Computed values

Calculations on Rb3Sc2Cl9 (R-3c) with r2SCAN+rVV10 shifted to the HSE06 gap yield a direct optical absorption onset E_onset at 1 μm⁻¹ of 5.52 eV, a calculated blueshift of the absorption onset from the bandgap of 0.21 eV, a direct optical absorption onset E_onset at 10 μm⁻¹ of 5.57 eV, an α_direct at λ = 589 nm of 0.00 per μm and a photovoltaic efficiency limit of a 0.5 μm film from direct optical transitions of 0.0 %.
With r2SCAN shifted to the HSE06 gap, we obtain for InLiGe2O6 (No. 15) a direct optical absorption onset E_onset at 1 μm⁻¹ of 4.68 eV, a calculated blueshift of the absorption onset from the bandgap of 0.25 eV, a direct optical absorption onset E_onset at 10 μm⁻¹ of 5.58 eV, an α_direct at λ = 589 nm of 0.00 per μm and a photovoltaic efficiency limit of a 0.5 μm film from direct optical transitions of 0.0 %.
With r2SCAN shifted to the HSE06 gap, we obtain for barium scandium neptunium oxide (Ba2ScNpO6) (No. 12) a direct optical absorption onset E_onset at 1 μm⁻¹ of 3.15 eV, a calculated blueshift of the absorption onset from the bandgap of 0.38 eV, a direct optical absorption onset E_onset at 10 μm⁻¹ of 5.15 eV, an α_direct at λ = 589 nm of 0.00 per μm and a photovoltaic efficiency limit of a 0.5 μm film from direct optical transitions of 3.5 %.
With r2SCAN+U shifted to the HSE06 gap, we obtain for strontium iron fluoride (SrFeF5) (No. 14) a direct optical absorption onset E_onset at 1 μm⁻¹ of 5.31 eV, a calculated blueshift of the absorption onset from the bandgap of 0.01 eV, a direct optical absorption onset E_onset at 10 μm⁻¹ of 6.10 eV, an α_direct at λ = 589 nm of 0.00 per μm and a photovoltaic efficiency limit of a 0.5 μm film from direct optical transitions of 0.0 %.
With r2SCAN shifted to the HSE06 gap, we obtain for lanthanum silver tin sulfide (La3AgSnS7) (No. 173) a direct optical absorption onset E_onset at 1 μm⁻¹ of 3.32 eV, a calculated blueshift of the absorption onset from the bandgap of 0.35 eV, a direct optical absorption onset E_onset at 10 μm⁻¹ of 3.56 eV, an α_direct at λ = 589 nm of 0.00 per μm and a photovoltaic efficiency limit of a 0.5 μm film from direct optical transitions of 2.1 %.
Calculations on C10H28ClN5O11S (C2) with r2SCAN+rVV10 shifted to the HSE06 gap yield a direct optical absorption onset E_onset at 1 μm⁻¹ of 5.96 eV, a calculated blueshift of the absorption onset from the bandgap of 0.43 eV, a direct optical absorption onset E_onset at 10 μm⁻¹ of 7.02 eV, an α_direct at λ = 589 nm of 0.00 per μm and a photovoltaic efficiency limit of a 0.5 μm film from direct optical transitions of 0.0 %.
Calculations on Cs2Rb3H5 (C2/m) with r2SCAN+rVV10 shifted to the HSE06 gap yield a direct optical absorption onset E_onset at 1 μm⁻¹ of 3.68 eV, a calculated blueshift of the absorption onset from the bandgap of 0.03 eV, a direct optical absorption onset E_onset at 10 μm⁻¹ of 4.21 eV, an α_direct at λ = 589 nm of 0.00 per μm and a photovoltaic efficiency limit of a 0.5 μm film from direct optical transitions of 0.6 %.
Calculations on potassium thallium cerium chloride (K2TlCeCl6) (No. 14) with r2SCAN+U shifted to the HSE06 gap yield a direct optical absorption onset E_onset at 1 μm⁻¹ of 6.16 eV, a calculated blueshift of the absorption onset from the bandgap of 1.37 eV, a direct optical absorption onset E_onset at 10 μm⁻¹ of 7.19 eV, an α_direct at λ = 589 nm of 0.00 per μm and a photovoltaic efficiency limit of a 0.5 μm film from direct optical transitions of 0.0 %.
With r2SCAN+rVV10 shifted to the HSE06 gap, we obtain for MgCs2GeS4 (No. 70) a direct optical absorption onset E_onset at 1 μm⁻¹ of 4.31 eV, a calculated blueshift of the absorption onset from the bandgap of 0.40 eV, a direct optical absorption onset E_onset at 10 μm⁻¹ of 4.58 eV, an α_direct at λ = 589 nm of 0.00 per μm and a photovoltaic efficiency limit of a 0.5 μm film from direct optical transitions of 0.0 %.
With r2SCAN+rVV10 shifted to the HSE06 gap, we obtain for C14H26Cu2N4O10 (P-1) a direct optical absorption onset E_onset at 1 μm⁻¹ of 4.45 eV, a calculated blueshift of the absorption onset from the bandgap of 1.03 eV, a direct optical absorption onset E_onset at 10 μm⁻¹ of 5.67 eV, an α_direct at λ = 589 nm of 0.00 per μm and a photovoltaic efficiency limit of a 0.5 μm film from direct optical transitions of 0.2 %.
Calculations on potassium magnesium nickel fluoride (K2MgNiF6) (No. 123) with r2SCAN+U shifted to the HSE06 gap yield a direct optical absorption onset E_onset at 1 μm⁻¹ of 6.83 eV, a calculated blueshift of the absorption onset from the bandgap of 0.45 eV, a direct optical absorption onset E_onset at 10 μm⁻¹ of 6.90 eV, an α_direct at λ = 589 nm of 0.00 per μm and a photovoltaic efficiency limit of a 0.5 μm film from direct optical transitions of 0.0 %.
Calculations on potassium iridium beryllium hydride (KIrBeH6) (No. 149) with r2SCAN shifted to the HSE06 gap yield a direct optical absorption onset E_onset at 1 μm⁻¹ of 4.31 eV, a calculated blueshift of the absorption onset from the bandgap of 0.87 eV, a direct optical absorption onset E_onset at 10 μm⁻¹ of 4.84 eV, an α_direct at λ = 589 nm of 0.00 per μm and a photovoltaic efficiency limit of a 0.5 μm film from direct optical transitions of 0.0 %.